PET-MAD-S 1.6+D3(BJ) (machine-learned potential) gives baddeleyite-type hafnia (-1.5% isotropic strain within the (001) plane) an E_strain of 6.993 meV per atom and an avg. in-plane stress (+ = tension) of -6.405 GPa.

Stillinger-Weber (force field) gives wurtzite gallium(III) nitride (+0.5% isotropic strain within the (0001) plane) an E_strain of 0.737 meV per atom and an avg. in-plane stress (+ = tension) of 2.042 GPa.

DFT-PBE predicts that Pb3Sn2S2Se3 (R-3m) (+2% isotropic strain within the (10-10) plane) has an E_strain of 5.528 meV per atom and an avg. in-plane stress (+ = tension) of 1.580 GPa.

DFT-PBEsol predicts that Sr2HfTiO6 (Amm2) (applied [001]–[100] shear of +3%) has an E_strain of 2.998 meV per atom and a shear stress τ of 2.474 GPa.

SevenNet-l3i5 (machine-learned potential) gives Sc2In3AlN6 (Fmmm) (applied [010]–[001] shear of +0.75%) an E_strain of 0.209 meV per atom and a shear stress τ of 0.745 GPa.

PET-OMat-S (machine-learned potential) predicts that Sr2AlSbO6 (Fm-3m) (+1.5% uniaxial strain along [110]) has an E_strain of 2.132 meV per atom and a uniaxial stress σ (positive in tension) of 3.737 GPa.

DFT (LDA) predicts that LaAgO2 (R-3m) (+2% uniaxial deformation along [0001]) has an E_strain of 3.554 meV per atom and a uniaxial stress σ (positive in tension) of 3.061 GPa.

BLYP gives cuprite copper(I) oxide (-0.75% isotropic strain within the (001) plane) an E_strain of 0.296 meV per atom and an avg. in-plane stress (+ = tension) of -0.443 GPa.

PET-OMAD-S (machine-learned potential) gives Ta2NbMoC4 (Cm) (+2.4% biaxial (001) strain at constant perpendicular cell length) an E_strain of 25.66 meV per atom and an avg. in-plane stress (+ = tension) of 14.90 GPa.

SevenNet-l3i5+D3(BJ) (machine-learned potential) gives SZO (Pnma) (+2.25% biaxial (001) strain at constant perpendicular cell length) an E_strain of 14.83 meV per atom and an avg. in-plane stress (+ = tension) of 7.189 GPa.

MACE-MPA-0 (machine-learned potential) predicts that Co2HfSi2 (I4/mmm) (-0.8% isotropic strain within the (001) plane) has an E_strain of 1.394 meV per atom and an avg. in-plane stress (+ = tension) of -2.106 GPa.

PBE+D3 predicts that cubic perovskite CsCdF3 (Pm-3m) (+1.2% uniaxial strain along [001]) has an E_strain of 0.564 meV per atom and a uniaxial stress σ (positive in tension) of 0.885 GPa.

GFN1-xTB (tight binding) predicts that In2Ga5As7 (R3m) (+2% biaxial strain in the (0001) plane, other dimensions held) has an E_strain of 7.711 meV per atom and an avg. in-plane stress (+ = tension) of 2.410 GPa.

optB88-vdW gives NaYAsBr (P4/mmm) (-3% isotropic strain within the (001) plane) an E_strain of 24.05 meV per atom and an avg. in-plane stress (+ = tension) of -5.473 GPa.

DFT-PBE gives In5Ga3O12 (P1) (+1% biaxial strain in the (001) plane) an E_strain of 1.455 meV per atom and an avg. in-plane stress (+ = tension) of 2.219 GPa.

PET-OMat-S (machine-learned potential) predicts that Ti3Co3Ge2Si (P-6) (-1.5% biaxial strain in the (10-10) plane) has an E_strain of 5.549 meV per atom and an avg. in-plane stress (+ = tension) of -4.380 GPa.

DFT-r2SCAN predicts that Cd3ZnTe4 (Cm) (+3% biaxial strain in the (001) plane, other dimensions held) (remark: doubtful) has an E_strain of 15.52 meV per atom.

DFT-PBE predicts that TiGeO4 (P-42_1m) (-1.5% isotropic strain within the (001) plane) has an E_strain of 5.184 meV per atom and an avg. in-plane stress (+ = tension) of -5.170 GPa.

CHGNet 0.3.0 (machine-learned potential) gives Ir2PdNiSi4 (Pm) (applied [100]–[010] shear of +4.5%) an E_strain of 0.515 meV per atom and a shear stress τ of 0.611 GPa.

Stillinger-Weber (force field) predicts that 10H-zinc sulphide (-1.5% isotropic strain within the (10-10) plane) has an E_strain of 3.044 meV per atom and an avg. in-plane stress (+ = tension) of -1.775 GPa.

PET-OMAD-S (machine-learned potential) predicts that Y2ScNbO7 (Cm) (+2.4% biaxial strain in the (010) plane) has an E_strain of 9.053 meV per atom and an avg. in-plane stress (+ = tension) of 3.894 GPa.

DFT-PBE gives Ga2InAl2N5 (R3m) (+2% isotropic strain within the (0001) plane) an E_strain of 12.57 meV per atom and an avg. in-plane stress (+ = tension) of 9.694 GPa.

PET-OMat-S (machine-learned potential) gives Y2SSe2 (P-6m2) (+2% isotropic strain within the (0001) plane) an E_strain of 11.10 meV per atom and an avg. in-plane stress (+ = tension) of 2.831 GPa.

DFT-r2SCAN predicts that Sc2TaNbO8 (P2) (-1.5% uniaxial deformation along [001]) has an E_strain of 1.902 meV per atom and a uniaxial stress σ (positive in tension) of -3.324 GPa.